We ran LDA on Ga4BN4As in R3m, No. 160 (under 1 GPa) and found that its D(E) averaged from about 0.2 eV below to about 0.2 eV above EF is 0.123 states/eV per atom.
When RhCo3Al4 in P4/mmm (+0.75% uniaxial strain along [001]) is calculated with SOGGA, the D(E) averaged from about 0.2 eV below to about 0.2 eV above EF is 0.501 states/eV per atom, the E(ε) − E(0) is 0.465 meV/atom and the σ_uniaxial (tensile > 0) is 1.891 GPa.
We ran HSE06 on Zr2SiC in P63/mmc and found that its D(E) averaged from about 0.2 eV below to about 0.2 eV above EF is 0.274 states/eV per atom.
We ran optB86b-vdW on AgCu7 in Fm-3m and found that its D(E) averaged from about 0.2 eV below to about 0.2 eV above EF is 0.317 states/eV per atom.
We ran PBEsol+U+SOC on Ce5P4S in Immm, No. 71 and found that its D(E) averaged from about 0.2 eV below to about 0.2 eV above EF is 3.205 states/eV per atom, its largest local magnetic moment (spin contribution) is 0.376 μ_B and its maximum absolute site-resolved orbital moment m_orb is 0.414 μ_B.
When CoFe in C2/m, No. 12 is calculated with LDA, the D(E) averaged from about 0.2 eV below to about 0.2 eV above EF is 1.860 states/eV per atom, the mean Fermi velocity ⟨vF⟩ is 2.205 10⁵ m/s and the largest local magnetic moment (spin contribution) is 0.001 μ_B. As measured, CoFe (ordered CsCl type, Pm-3m) has an ordered moment of 3.05 μB (for Fe, approximate).
We ran WC on HfGe2 in P6/mmm, No. 191 and found that its D(E) averaged from about 0.2 eV below to about 0.2 eV above EF is 0.511 states/eV per atom and its mean Fermi velocity ⟨vF⟩ is 7.045 10⁵ m/s.
When HfZrIr6B in F-43m (+3% biaxial strain in the (001) plane, other dimensions held) is calculated with AM05, the D(E) averaged from about 0.2 eV below to about 0.2 eV above EF is 0.436 states/eV per atom.
We ran r2SCAN on MoCu3 in Fm-3m, No. 225 (with the lattice vectors of TiCu3) and found that its D(E) averaged from about 0.2 eV below to about 0.2 eV above EF is 0.716 states/eV per atom and its mean Fermi velocity ⟨vF⟩ is 2.831 10⁵ m/s.
When FeRu2Co2Pt4 in Cm, No. 8 is calculated with r2SCAN, the D(E) averaged from about 0.2 eV below to about 0.2 eV above EF is 0.950 states/eV per atom, the spin polarization near the Fermi level is -2.50 % and the largest local magnetic moment (spin contribution) is 3.226 μ_B.
When MgSnBi2 in P4/mmm, No. 123 is calculated with LDA (remark: doubtful), the D(E) averaged from about 0.2 eV below to about 0.2 eV above EF is 0.516 states/eV per atom and the mean Fermi velocity ⟨vF⟩ is 7.507 10⁵ m/s.
When In2AlSb3 in I4/mmm, No. 139 (+3% strain along [110], no Poisson relaxation) is calculated with OFR2, the D(E) averaged from about 0.2 eV below to about 0.2 eV above EF is 0.621 states/eV per atom.